DFT results

Within r²SCAN+rVV10//rev-vdW-DF2, Ru(CO)2(ads) → Ru(CO)(ads) + CO(ads) on N-covered Ru(0001), initial N coverage 3.9 atoms nm⁻² (1.02 nm² cell) (remark: the same calculation in rev-vdW-DF2 missed its lab check on clean surfaces' barriers; the barrier may be too high, as the path starts above the reactants' lowest state; the search may have missed a lower arrangement of the layer) is found to have an activation energy (E_a) relative to the adsorbed reactant state of 0.64 eV, a reverse E_a relative to isolated adsorbed products of 0.41 eV and an E_TS(covered) − E_TS(clean), both relative to the gas phase of 0.80 eV.